DFT results

| crystal | symmetry | method | result |
|---|---|---|---|
| SmMnTeO6 | Cc | r2SCAN+U | net moment without 4f moments 4 μB per formula unit; magnetisation without 4f moments 0.40 T |
| Rb2Sm2PaTe6 | C2/m | r2SCAN+rVV10 | net moment without 4f moments 1 μB per formula unit; magnetisation without 4f moments 0.026 T |
| Ho2FeC4 | Ibam | r2SCAN meta-GGA | net moment without 4f moments 0.00 μB per formula unit |
| DyMn6Ge6 | P6/mmm | r2SCAN meta-GGA | net moment without 4f moments 0.00 μB per formula unit |
| Sm5Nb2O12 | C2/m | r2SCAN meta-GGA | net moment without 4f moments 0.00 μB per formula unit |
| NdMnGe | P4/nmm | r2SCAN meta-GGA | net moment without 4f moments 0.00 μB per formula unit |
| K2Nd2US6 | C2/m | r2SCAN+rVV10 | net moment without 4f moments 0.00 μB per formula unit |
| h-ErMnO3 | - | r2SCAN+U | net moment without 4f moments 1.33 μB per formula unit; magnetisation without 4f moments 0.26 T |